First-principles data

r2SCAN gives Zr at the Σ3 (111)[1-10] symmetric tilt grain boundary in bcc Mo (substituting for Mo 3.8 Å from the boundary plane, one solute atom per 0.69 nm²) (remark: this method missed its lab check) a solute segregation energy, referenced to a substitutional site in bulk Mo (negative values favour segregation) of 0.19 eV.